{"compound": "tetragonal indium aluminum phosphide (In5AlP6)", "space_group": "P-4m2", "system": "neutral aluminum antisite on the indium site (site 3 of 3), 24-atom cell, from the pure elements", "method": "r²SCAN", "remark": "doubtful: it includes the strain energy of another functional's geometry", "formation energy [eV]": -0.55}
{"compound": "rhombohedral bismuth ruthenium oxide (BiRuO3)", "space_group": "R3c", "system": "neutral oxygen vacancy, 30-atom cell", "method": "GGA-PBEsol", "mean outward shift of the defect site's first shell of neighbours [Å]": -0.180, "largest shift of a host atom [Å]": 0.460}